Computed values

MgO (magnesium oxide), Li_Mg-Na_Mg associate, charge -1, spin 1/2, about Cs symmetry, nucleus: O with 5 Mg at 2.07 to 2.10 Å and 1 Li at 2.14 Å, 3.07 Å from the atom with the most spin, mean of 2 alike / r2SCAN on HSE06 geometries (remark: HSE06, which gave the structure, may spread the hole too far; in a test radical the isotropic part was over 25% off the all-electron value) / isotropic ¹⁷O hyperfine coupling a -2.91 MHz / axial ¹⁷O hyperfine coupling b (A∥ = a + 2b) -4.93 MHz